Computed values

We ran DFT-r2SCAN on GdMgIn [P-62m] and found that its NN Mg–In separation is 2.94 Å and its NN Gd–In separation is 3.25 Å. We ran r2SCAN+rVV10 on Cs2RbAg3P2 [R-3m] and found that its NN Ag–P separation is 2.44 Å, its NN Cs–P separation is 3.48 Å and its NN Cs–Rb separation is 3.95 Å. When NbCo5 [F-43m] is calculated with DFT-r2SCAN, the nearest-neighbour Co–Co distance is 2.32 Å and the NN Nb–Co separation is 2.74 Å. We ran DFT-r2SCAN on SiO2 [I-43m] and found that its NN Si–O separation is 1.61 Å. We ran DFT-r2SCAN on ordered Rb0.2K0.8H [C2/m] and found that its NN K–H separation is 2.79 Å and its NN Rb–H separation is 2.92 Å. We ran DFT-r2SCAN on Y2Cu7 [R-3m] and found that its nearest-neighbour Cu–Cu distance is 2.49 Å and its NN Y–Cu separation is 2.91 Å. When Au6Zn8In [R-3] is calculated with DFT-r2SCAN, the NN Au–Zn separation is 2.54 Å and the NN Au–In separation is 2.78 Å. We ran r2SCAN+rVV10 on Fr2LuAgBr6 [Fm-3m] and found that its NN Lu–Br separation is 2.73 Å, its NN Ag–Br separation is 2.83 Å and its NN Fr–Br separation is 3.93 Å. We ran DFT-r2SCAN on Sc5Zr2 [C2/c] and found that its nearest-neighbour Sc–Sc distance is 3.12 Å and its NN Sc–Zr separation is 3.13 Å. We ran DFT-r2SCAN on Na4NpTa3N8 [R-3m] and found that its NN Ta–N separation is 2.11 Å, its NN Np–N separation is 2.19 Å and its NN Na–N separation is 2.49 Å. We ran DFT-r2SCAN on GdHoO2Se [P3m1] and found that its NN Ho–O separation is 2.25 Å, its NN Gd–O separation is 2.30 Å and its NN Ho–Se separation is 2.96 Å. We ran DFT-r2SCAN on ScHf3Fe4 [R-3m] and found that its NN Hf–Fe separation is 2.67 Å and its NN Sc–Fe separation is 2.71 Å.